First-principles data

Formula & Symmetry & Case & Theory & Result \\
\hline
Sr$_4$PbO$_6$ & #167 & - & r²SCANh & calculated minimum direct band gap 3.60 eV; D$_{calc}$ 6.20 g/cc; energy above the lowest-energy combination of other phases 35 meV per atom \\
double perovskite Ba$_2$YSbO$_6$ & - & - & DFT-r2SCAN & high-frequency dielectric constant ε$_∞$ (r2SCAN) 3.95 \\
L21 SnPd2Tm & - & - & r²SCAN+rVV10 & bulk modulus B$_0$ 132 GPa \\
NaBaNb$_2$O$_6$ & #123 & - & DFT-r2SCAN & E$_{form}$ -2.9 eV/atom \\
Zr$_2$IrAl$_3$ & #194 & - & DFT-r2SCAN & magnetic moment per atom 0.2 μ_B/atom \\
BaYTl$_2$ & #123 & (110) facet & DFT-r2SCAN & surface energy 0.6 J m⁻² \\
In$_3$VO$_6$ & #148 & - & r²SCAN+U & calculated energy gap 0.4 eV \\
Mn4Fe2Ga3 & C2/m & - & DFT-r2SCAN & D$_{calc}$ 7.59 g/cc; energy above the lowest-energy combination of other phases 61 meV per atom; cohesive energy per atom 3.54 eV/atom; total DOS at the Fermi energy 0.40 per eV per atom \\